Calculated properties

crystal  system  functional  remark  leaving-group distance d(Si–O_lg) at the attacked Si [Å]  distance between the attacked Si and the Br of the molecule [Å]  Br–H distance (Br from the molecule, H the transferred atom) [Å]  distance between the leaving O and the transferred H [Å]
ordinary-density a-SiO2 constructed with a bond-switching algorithm  reaction Si-O + HBr → Si-Br + H-O of one molecule with one Si-O bond, with the unreacted molecule near a typical 1.6 Å bond between the Si to be attacked (4 O neighbors) and the leaving O (2 Si neighbors, bond angle 147°)  r²SCAN+rVV10  the glass is a bond-switching model  1.60  4.03  1.44  4.18